Simulation summary

## H₂O₂ adsorbate on a dried a-SiO₂ slab with strained, exposed Si and 1.4 free OH groups/nm², coverage 0.69 per nm², intact
RPBE-D3//r2SCAN+rVV10 results
remark: the same calculation in r2SCAN+rVV10 missed its lab check; one small patch, and a learned potential made the glass; the surface is metastable, as it has a lower form
adsorption energy, defined as E(adsorbate/surface) − E(surface) − E(free adsorbate): -0.70 eV

## H₂S on Si(100)-(2×1) with each dimer atom capped by a single Cl, coverage 0.85 per nm², intact
RPA+rSE@PBEsol//r2SCAN+rVV10 results
remark: not checked against measurements
adsorption energy, defined as E(adsorbate/surface) − E(surface) − E(free adsorbate): -0.17 eV